When tetragonal Fr₂PbF₄ in I4/mmm is calculated with r²SCAN + spin-orbit coupling, the valence spin splitting is 0.00 meV, the valence spin splitting coefficient α is 0.00 eV Å, the conduction spin splitting is 0.00 meV and the conduction spin splitting coefficient α is 0.00 eV Å.

We ran r²SCAN + spin-orbit coupling on orthorhombic KNa₂Sn₂Cl₇ in Imm2 and found that its valence spin splitting is 11 meV, its valence spin splitting coefficient α is 0.44 eV Å, its conduction spin splitting is 130 meV and its conduction spin splitting coefficient α is 1.6 eV Å.

We ran r²SCAN + spin-orbit coupling on β-Y2NCl3 in C2/m and found that its valence spin splitting is 0.00 meV, its valence spin splitting coefficient α is 0.00 eV Å, its conduction spin splitting is 0.00 meV and its conduction spin splitting coefficient α is 0.00 eV Å.

We ran r²SCAN + spin-orbit coupling on hexagonal ordered W₀.₅Mo₀.₅S₂ in P-6m2 and found that its valence spin splitting is 0.00 meV and its conduction spin splitting is 2 meV.